Calculations on the iron nickel mercury nitride FeNi2HgN (P4/mmm, #123) (with the lattice vectors of FeNi2ZnN) with DFT-PBEsol (remark: without LO-TO splitting) yield a highest-frequency Γ mode without LO–TO splitting of 664 1/cm.